{"compound": "Lu3Ga2Al2N7", "space_group": "No. 160", "method": "PBEsol", "volume [Å³/atom]": 11}
{"compound": "AuAl", "space_group": "P21/m", "system": "+1.5% uniaxial strain along [001]", "method": "HISS", "volume [Å³/atom]": 17}